First-principles data

Formula; Space group; System; Method; Result; measured
SrPdP6; C2/m, monoclinic; -; PET-OMat-S (machine-learned potential); frequency of the lowest Γ-point optical mode (negative values denote imaginary frequencies) 37.37 cm^-1; -
N; Immm, orthorhombic; at 4.5 GPa; LAK; "strong optical absorption onset E_onset at 10 μm⁻¹ 7.846 eV; R(589 nm) 4.658 %; n at 589 nm 1.550; 589 nm extinction coefficient 0.000; n at 193 nm 1.753; 193 nm extinction coefficient 0.000"; N2 (solid) at ambient pressure: refractive index 1.22 (4 K)